Relaxed structures from a DFT study of the aqueous cleavage of the Si-O bond of Si(OH)2-O in the ring Si(OH)2O(Si(OH)2O) (a cluster model of strained SiO2) by water (helped by H3PO4); 3 further explicit waters

They can include metastable forms and fragments. Learned potentials proposed many of the starting structures.

An intermediate (15 H, 14 O, 1 P and 2 Si atoms, singlet), relaxed in B3LYP-D4 in a continuum of water:
32
pbc="F F F"
O 0.368 0.299 -2.695
Si -0.664 1.195 -1.825
O -1.065 2.408 -2.837
O -1.902 0.463 -1.059
Si -1.335 1.028 0.634
O -1.295 -0.585 1.135
O -2.715 1.933 0.849
O -0.041 1.662 -0.345
O -0.616 1.546 2.114
O 1.797 -1.255 -1.001
P 2.61 -0.598 0.076
O 4.163 -0.792 -0.145
O 2.4 0.954 0.137
O 2.372 -1.205 1.476
O 1.418 0.271 3.245
O -2.225 -2.006 -2.051
O -0.403 -2.468 -0.337
H 0.93 -0.333 -2.183
H -1.788 3.002 -2.585
H -1.028 -0.707 2.059
H -3.341 1.868 0.113
H 0.644 0.768 2.847
H -0.505 2.503 2.206
H 0.479 -2.086 -0.658
H 4.474 -0.618 -1.052
H 1.452 1.289 -0.013
H 1.968 -0.584 2.233
H 1.05 -0.25 3.977
H -3.06 -2.445 -1.83
H -2.296 -1.079 -1.694
H -0.758 -1.759 0.316
H -1.088 -2.419 -1.108
